First-principles data

Within r²SCAN, intermetallic PtHg2 (No. 123) (+1.5% uniaxial strain along [110]) is found to have a DOS near E_F (about ±0.2 eV) of 0.321 states/eV per atom, a ⟨v_F⟩ of 9.600 10⁵ m/s, an energy relative to the unstrained structure of 0.423 meV atom⁻¹ and a uniaxial normal stress (compression negative) of 0.455 GPa.

Within PBE+D3(BJ), VOF3 (P21/c) (-0.75% biaxial strain in the (010) plane) is found to have a longest V bond length in the first coordination shell of 1.878 Å and an out-of-plane strain normal to (010) of 0.575 %.